First-principles data

DFT-LDA predicts that In4NSb3 [Amm2] has a density of states within about 0.2 eV of the Fermi level of 0.316 states/eV per atom.
r2SCAN+D3(BJ) predicts that tetragonal GeP [I4mm] has a density of states within about 0.2 eV of the Fermi level of 0.188 states/eV per atom, a mean Fermi velocity of 15.75 10⁵ m/s and an energy relative to the P-3m1 structure of 43.06 meV/atom.
DFT (r2SCAN) gives ScMgPt2Al [I-4m2] a density of states within about 0.2 eV of the Fermi level of 0.501 states/eV per atom.
DFT (PBEsol) predicts that Mg3Cd [Pm-3m] has a density of states within about 0.2 eV of the Fermi level of 0.411 states/eV per atom, a Drude plasma energy (mean over directions) of 8.221 eV and a resistivity times mean free path, ρλ (mean over directions) of 8.746 10⁻¹⁶ Ω m².
DFT (r2SCAN) predicts that AuGeAs2 [C2/m] (P = 10 GPa) has a density of states within about 0.2 eV of the Fermi level of 0.311 states/eV per atom and a mean Fermi velocity of 9.956 10⁵ m/s.
SOGGA gives Li2BaSbP [I4mm] (on the lattice of Li2BaAsP) a density of states within about 0.2 eV of the Fermi level of 0.127 states/eV per atom.
DFT (PBEsol) gives Hf2Si (dihafnium silicide) [I4/mcm] (+2.4% equibiaxial strain in (001), other strain components zero) a density of states within about 0.2 eV of the Fermi level of 0.385 states/eV per atom, an energy relative to the unstrained cell of 22.36 meV/atom and a mean in-plane stress, positive in tension of 7.806 GPa.
WC predicts that Ta2W3V4 [P-3m1] has a density of states within about 0.2 eV of the Fermi level of 1.133 states/eV per atom.
hybrid DFT (HSE06) gives TaTi3Mo4 [Pmmm] (remark: doubtful) a density of states within about 0.2 eV of the Fermi level of 1.079 states/eV per atom.
hybrid DFT (HSE06) gives NbCu2 [P6/mmm] (P = 12 GPa) a density of states within about 0.2 eV of the Fermi level of 0.185 states/eV per atom and a mean Fermi velocity of 7.235 10⁵ m/s.
hybrid DFT (HSE06) gives Si2GeSn [P3m1] (-3% equibiaxial strain in (10-10), other strain components zero) a density of states within about 0.2 eV of the Fermi level of 0.070 states/eV per atom.
rev-vdW-DF2 predicts that LaPtGe2Sn [I4mm] has a density of states within about 0.2 eV of the Fermi level of 0.284 states/eV per atom, a shear modulus (Hill average) of 19.36 GPa, a Young's modulus (Hill average) of 53.88 GPa, an elastic constant C11 of 115.5 GPa, an elastic constant C12 of 82.49 GPa and an elastic constant C13 of 59.27 GPa.
DFT (PBEsol) predicts that Ni2Al3 [P63/mmc] (on the lattice of Ni2Si3) has a density of states within about 0.2 eV of the Fermi level of 0.491 states/eV per atom.
r2SCAN-L predicts that MgTa2Ti [P4/mmm] has a density of states within about 0.2 eV of the Fermi level of 1.067 states/eV per atom and a mean Fermi velocity of 2.586 10⁵ m/s.
DFT-LDA gives LaAgSi [I41md] (on the lattice of LaZnSi) a density of states within about 0.2 eV of the Fermi level of 0.815 states/eV per atom.
r2SCAN+rVV10 predicts that OsOCl2 [Immm] has a density of states within about 0.2 eV of the Fermi level of 0.216 states/eV per atom and a mean Fermi velocity of 8.265 10⁵ m/s.
TM gives Hf3Mg2 [R-3m] a density of states within about 0.2 eV of the Fermi level of 1.190 states/eV per atom.
As measured, unstrained FeGe (hexagonal, P6/mmm) has an ordered moment of 1.67 μB (for Fe, 4.2 K). DFT (r2SCAN) predicts that hexagonal FeGe [P6/mmm] (+3% biaxial strain in the (10-10) plane) has a density of states within about 0.2 eV of the Fermi level of 0.495 states/eV per atom, a spin polarisation near the Fermi level of -0.69 %, a largest spin moment on one atom of 2.558 μB, an energy relative to the unstrained cell of 17.42 meV/atom and a mean in-plane stress, positive in tension of 5.929 GPa.
hybrid DFT (HSE06) gives Hg4STe3 [C2/m] (using the Sn4STe3 cell parameters) a density of states within about 0.2 eV of the Fermi level of 0.284 states/eV per atom.
DFT (PBEsol) predicts that CoSi (cobalt monosilicide) [Immm] has a density of states within about 0.2 eV of the Fermi level of 0.567 states/eV per atom and a mean Fermi velocity of 2.873 10⁵ m/s.
r2SCAN+rVV10 gives TiNi2In [Fm-3m] a density of states within about 0.2 eV of the Fermi level of 0.820 states/eV per atom and a mean Fermi velocity of 3.125 10⁵ m/s.
WC gives TaRu2Al [Fm-3m] (using the TaCo2Al cell parameters) a density of states within about 0.2 eV of the Fermi level of 0.057 states/eV per atom.
HSE12s predicts that BaNi3Zn2 [P6/mmm] has a density of states within about 0.2 eV of the Fermi level of 0.338 states/eV per atom.
r2SCAN+D3(BJ) predicts that Zr2Mo2CN [P2/m] has a density of states within about 0.2 eV of the Fermi level of 0.429 states/eV per atom, a shear modulus (Hill average) of 111.6 GPa, a Young's modulus (Hill average) of 285.7 GPa, a Poisson's ratio (Hill average) of 0.280, a longitudinal speed of sound in a polycrystal of 6.814 km/s and a transverse speed of sound in a polycrystal of 3.766 km/s.